Calculated properties

## Hf2ZrGeO8 in I-42m, neutral O vacancy (3-fold site), 24-atom cell, from the pure elements
r2SCAN meta-GGA results
remark: doubtful
formation energy: 6.78 eV